At the LDA level, PtPbBiO6 (space group P312, no. 149) (-1.2% (0001) biaxial strain) shows an electronic density of states near the Fermi level (within about 0.2 eV) of 0.328 states/eV per atom.

At the HSE06 level, CaInVF6 (space group P312, no. 149) shows a magnetic moment of 0.22 μB/atom.

According to r2SCAN, B2 PdCu (space group Pm-3m) (remark: without LO-TO splitting) has a highest-frequency Γ mode without LO–TO splitting of 213 cm^-1.

According to PBEsol, InTaO4 (space group P21/c) has a highest phonon frequency at q = 0 for the cell used in the calculation of 836.1 cm^-1.